1. V_O–2H complex near the interface of a-HfO₂ on a-InGa₃Zn₂O₈, 0.1 Å into the a-HfO₂ from interface 2: DFT-r2SCAN (remark: one site in one model; a metastable level in HSE06; the glass itself may hold the carrier; the passivant doesn't stay bonded at the defect; includes a wider rearrangement of the stack; the same calculation in HSE06 missed its lab check) (+3/+2) charge transition level above the a-InGa₃Zn₂O₈ VBM 0.58 eV
2. interstitial O atom in the vicinity of the a-Al₂O₃/a-InGa₃Zn₂O₈ interface, 1.2 Å into the amorphous Al2O3 from interface 2, bonded to 1 Ga + 1 O + 1 Zn at charge +2, bonded to 2 Al + 1 Zn at charge -2: HISS (remark: one site in one model; a metastable level in HSE06; includes a wider rearrangement of the stack; not converged with the cell's size; the same calculation in HSE06 missed its lab check) (-1/-2) charge transition level above the a-InGa₃Zn₂O₈ VBM 2.13 eV